DFT results

With RPBE, we obtain for the Ti-doped (11-23)[1-100] symmetric tilt grain boundary in hcp Ru (solute coverage of 1.21 nm⁻²) (remark: the same calculation in r2SCAN missed its lab check) a segregation energy at the most stable site, relative to the most stable site in bulk Ru (negative = bound) of -0.79 eV.